Computed values

HSE06 ΔSCF on r²SCAN geometries run on InGaZnO₄ (amorphous), In atom (with a share of the trapped electrons; neighbours O at 2.14 and 2.33 Å; nearest metal Zn at 3.24 Å; 2.86 Å from the defect) at interstitial H (charge -1; as a hydroxyl; nearest metals Ga at 2.3 Å, In at 2.8 Å, In at 2.9 Å, In at 3.2 Å and In at 3.3 Å) (remark: not checked against measurements; a learned potential made the glass; it may ionize in a larger cell; metals trap two of the electrons, and in HSE06 such forms are almost never as stable as charge +1; without the cell's charged background, about 0.2 eV higher per unit of positive charge) finished: In 3d binding energy relative to the average for indium in the defect-free film = -0.83 eV